DFT results

KCsAsP$_{2}$ in Fmmm by r2SCAN+rVV10 → electron density of states mass 0.51 m_e, effective density of conduction states at 300 K 9e+18 per cm³, distance to the next conduction band 0.35 eV, hole mass 1.0 m_e, hole density of states mass 1.2 m_e, effective density of valence states at 300 K 3.3e+19 per cm³